AlInO2 [I4mm] (+2% uniaxial strain along [110], other dimensions held) was studied in r²SCAN, where its lowest optical phonon at the zone centre (negative if imaginary) equals 201.6 cm⁻¹, its mean electronic relative permittivity equals 4.453 and its long-wavelength refractive index (mean over directions) equals 2.110.